Computed values

aqueous deprotonation with ligand loss [Ca(C2H3O2)(H2O)6]⁺ → [Ca(C2H3O2)(OH)(H2O)4] + H2O + H⁺, ligand, in any protonation state: acetate by ωB97M-V/C-PCM//B3LYP-D4 with no outer waters and a literature proton hydration energy (remark: the same calculation in ωB97M-V/SMD missed its lab check) → −log Ka at 25 °C 14.3
H⁺ release from aqueous [Ca(H3SiO4)(H2O)6]⁺ to form dissolved [Ca(H2SiO4)(H2O)6], ligand, in any protonation state: silicate by r2SCAN-D4/SMD//B3LYP-D4 with no outer waters and a literature proton hydration energy (remark: the same calculation in ωB97M-V/SMD missed its lab check; the method's mean absolute error on like measurements is 4.0 log units) → −log Ka at 25 °C 13.4
dissociation of [Pb(C2H7NO)(H2O)4]²⁺ into [Pb(C2H7NO)(OH)]⁺, H⁺ and 3 H2O in water, ligand, in any protonation state: ethanolamine by PBE0-D3(BJ)/SMD//B3LYP-D4 with no outer waters and a literature proton hydration energy (remark: the same calculation in ωB97M-V/SMD missed its lab check; the method's mean absolute error on like measurements is 4.1 log units) → −log Ka at 25 °C 6.4
the aqueous equilibrium [Ru(C10H12N2O8)(H2O)]⁻ ⇌ [Ru(C10H12N2O8)(OH)]²⁻ + H⁺, ligand, in any protonation state: ethylenediaminetetraacetate by PBE0-D3(BJ)/SMD//B3LYP-D4 with 12 explicit outer waters (remark: the same calculation in ωB97M-V/SMD missed its lab check; the method's mean absolute error on like measurements is 2.2 log units; a structure keeps a stray imaginary mode) → −log Ka at 25 °C 7.4
[Fe(C10H12N2O8)(H2O)]⁻ = [Fe(C10H12N2O8)(OH)]²⁻ + H⁺ (aqueous), ligand, in any protonation state: ethylenediaminetetraacetate by r2SCAN-D4/SMD//B3LYP-D4 with no outer waters and a literature proton hydration energy (remark: the same calculation in ωB97M-V/SMD missed its lab check; the method's mean absolute error on like measurements is 4.0 log units) → −log Ka at 25 °C 12.8
acid ionization [Pd(SO4)(H2O)3](aq) ⇌ H⁺(aq) + [Pd(SO4)(OH)(H2O)2]⁻(aq), ligand, in any protonation state: sulfate by PBE0-D3(BJ)/SMD//B3LYP-D4 with no outer waters and a literature proton hydration energy (remark: the same calculation in ωB97M-V/SMD missed its lab check; the method's mean absolute error on like measurements is 4.1 log units) → −log Ka at 25 °C 4.6
formation of [Au(C2H4NO2)(OH)(H2O)]⁺(aq) from [Au(C2H5NO2)(OH)(H2O)2]²⁺(aq) with release of H⁺ and H2O into solution, ligand, in any protonation state: glycinate by ωB97M-V/SMD//B3LYP-D4 with 12 explicit outer waters plus a DLPNO-CCSD(T) correction found without them (remark: the same calculation in ωB97M-V/SMD missed its lab check; the method's mean absolute error on like measurements is 1.9 log units; a structure keeps a stray imaginary mode) → −log Ka at 25 °C -5.0
reaction of [B(C4H4O6)(OH)] with H2O in water to give [B(C4H4O6)(OH)2]⁻ and H⁺, ligand, in any protonation state: L-tartrate by PBE0-D3(BJ)/SMD//B3LYP-D4 with 12 explicit outer waters (remark: the same calculation in ωB97M-V/SMD missed its lab check; the method's mean absolute error on like measurements is 2.2 log units) → −log Ka at 25 °C -1.5
aqueous-phase deprotonation [Bi(C2H8N2)(H2O)5]³⁺ → [Bi(C2H8N2)(OH)(H2O)4]²⁺ + H⁺, ligand, in any protonation state: ethylenediamine by ωB97M-V/SMD//B3LYP-D4 with 12 explicit outer waters (remark: this method missed its lab check; the method's mean absolute error on like measurements is 1.6 log units) → −log Ka at 25 °C 0.2, standard Gibbs free energy change for the reaction at 25 °C 1.0 kJ/mol